low-density amorphous InGaZnO₄ (5.53 g/cm³), In atom (bonded to 5 O; 3.63 Å from the defect) at interstitial H (charge +1; as a hydroxyl; nearest metals Zn at 2.5 Å, Ga at 2.5 Å, Zn at 2.5 Å, Ga at 2.7 Å and Zn at 3.0 Å) by r²SCAN (remark: such values missed their lab check, which had only other elements; a learned potential made the glass) => ¹¹⁵In quadrupole coupling C_Q (eQV_zz/h) 524 MHz, EFG tensor asymmetry 0.28
non-crystalline In–Ga–Zn oxide with [In]:[Ga]:[Zn] = 4:2:3, In atom (bonded to 6 O at 2.10 to 2.46 Å), defect-free, quenched sample 2 by LAK on r2SCAN geometries (remark: such values missed their lab check, which had only other elements; a learned potential made the glass) => ¹¹⁵In quadrupole coupling C_Q (eQV_zz/h) -205 MHz
amorphous form of In₂O₃, In atom (neighbours O at 2.13, 2.19, 2.20 and 2.23 Å; H at 1.76 Å; nearest metal In at 3.26 Å; 1.76 Å from the defect) at an O vacancy holding one H (charge -1; as H on metal; the missing O was bonded to 3 In; nearest metals In at 2.1 Å, In at 2.4 Å, In at 2.5 Å, In at 3.2 Å and In at 3.6 Å) by LAK on r2SCAN geometries (remark: such values missed their lab check, which had only other elements; a learned potential made the glass; it may ionize in a larger cell; metals trap two of the electrons, and in HSE06 such forms are almost never as stable as charge +1; includes a lasting rearrangement of the glass) => ¹¹⁵In quadrupole coupling C_Q (eQV_zz/h) -226 MHz, EFG tensor asymmetry 0.67
non-crystalline In–Ga–Zn oxide with [In]:[Ga]:[Zn] = 4:1:1, In atom (bonded to 5 O; to 6 O without the defect; 2.40 Å from the defect) at an O vacancy (charge 0; the missing O was bonded to 2 In and 2 Ga; nearest metals Ga at 1.5 Å, Ga at 1.7 Å, In at 2.3 Å, In at 2.4 Å and Ga at 3.4 Å) by LAK on r2SCAN geometries (remark: such values missed their lab check, which had only other elements; a learned potential made the glass; the structure isn't a minimum in HSE06) => ¹¹⁵In quadrupole coupling C_Q (eQV_zz/h) 250 MHz